DFT results

Calculations on N_Si in the vicinity of the HfO<sub>2</sub>/Si(001) interface (2.1 Å below the upper HfO<sub>2</sub>/Si(001) interface (interface 1), in the Si) with HISS (remark: one site in one model; includes a wider rearrangement of the stack; its depth differs with its charge; the same calculation in HSE06 missed its lab check) yield an E<sub>t</sub> − E<sub>v</sub> (+1/0), Si of 0.43 eV.
Calculations on a Si vacancy near the SiO<sub>2</sub>/Si(111) interface (4.7 Å into Si from interface 2, 4-fold Si-coordinated site) with HISS (remark: one site in one model; the same calculation in HSE06 missed its lab check) yield an E<sub>t</sub> − E<sub>v</sub> (+1/0), Si of 0.19 eV and an E<sub>t</sub> − E<sub>v</sub> (0/-1), Si of 1.02 eV.
With DFT-HSE06, we obtain for a Si dangling bond (backed by three Si, a model of the Pb1 centre) with Al in place of the Si near the interface of Si<sub>4</sub>O<sub>5</sub>N<sub>2</sub> on Si(001) (d<sub>int</sub> = 1.1 Å (in Si, from interface #2)) (remark: one site in one model; a metastable level; this method missed its lab check) an E<sub>t</sub> − E<sub>v</sub> (+2/+1), Si of 0.87 eV.